First-principles data

Q: What does r2SCAN+rVV10 give for rhombohedral La₂C [No. 166]?
A: The wavelength of the dip in R(λ) is 420 nm and the dip reflectance is 42 %.

Q: What does r2SCAN+rVV10 give for RbHf2Cl9 [P2/c]?
A: The nearest-neighbour bond length d(Hf–Cl) is 2.34 Å and the nearest-neighbour bond length d(Rb–Cl) is 3.46 Å.

Q: What does r²SCAN give for NbWMo6 [P4/mmm]?
A: The avg. Bader vol. (Nb) is 14.2 Å³, the avg. Bader vol. (W) is 17.1 Å³ and the avg. Bader vol. (Mo) is 16.0 Å³.

Q: What does r²SCAN give for trigonal Ca₁₀(PO₄)₆Te [No. 147]?
A: The bulk modulus K is 88 GPa.

Q: What does r2SCAN+U give for orthorhombic ZnCoPdO₄ [No. 74]?
A: The G is 56.0 GPa, the Young's modulus E is 151 GPa, the Poisson ratio is 0.35, the mass density is 6.38 g cm⁻³, the modulus of hydrostatic compression is 169 GPa and the elastic anisotropy (universal index) is 0.41.

Task: estimate the r²SCAN result for orthorhombic Ba₃Cu₉Zn₂ [No. 71].
Answer: avg. Bader vol. (Ba) 27.4 Å³, avg. Bader vol. (Cu) 17.8 Å³ and avg. Bader vol. (Zn) 17.1 Å³

Task: estimate the r²SCAN result for AcIrZn [P63/mmc].
Answer: E_f -0.61 eV atom⁻¹

Q: What does r²SCAN give for rhombohedral CePaO₄ [No. 166]?
A: The magnetic moment per atom is 0.00 μB per atom.